Computed values

We ran HSE06 on Cu adatom on freestanding monolayer 1T-PtSe₂ (remark: such sites, shapes and spins missed their lab check) and found that its height of the Cu atom above the sheet's outer atomic plane (charge 0) is 0.95 Å, its Bader charge of the Cu atom (charge 0) is 0.42 e, its net spin moment (charge -1) is 0.0 μB, its distance from the Cu atom to its nearest neighbour, Se (charge -1) is 2.31 Å, its height of the Cu atom above the sheet's outer atomic plane (charge -1) is 0.38 Å and its Bader charge of the Cu atom (charge -1) is 0.37 e.

We ran HSE06 on Cu adatom on free-standing monolayer black phosphorus (remark: such sites, shapes and spins missed their lab check) and found that its height of the Cu atom above the sheet's outer atomic plane (charge 0) is 1.15 Å, its Bader charge of the Cu atom (charge 0) is 0.32 e, its net spin moment (charge -1) is 0.0 μB, its distance from the Cu atom to its nearest neighbour, P (charge -1) is 2.24 Å and its Bader charge of the Cu atom (charge -1) is 0.27 e.